Formula  Case  Theory  Result
the second transition state in the aqueous cleavage of the Si-N bond of Si(NH2)3-NHSiH3 (a cluster model of silicon nitride) by H3PO4 with H3O⁺  3 further explicit waters, etchant at 1 mol/L, its parts already together, associative path; at this point: H transfer  B3LYP-D4/C-PCM  Si–N_LG distance (LG: leaving group) 1.712 Å; unsigned wavenumber of the imaginary mode 824 1/cm
second intermediate (INT2) in Si-N bond cleavage by OH⁻(aq) in silicon nitride represented by the cluster Si(OH)3-NHSi(OH)3  3 further explicit waters, etchant at 1 mol/L, associative path; at this point: adduct  B3LYP-D4/C-PCM  Si–N_LG distance (LG: leaving group) 2.080 Å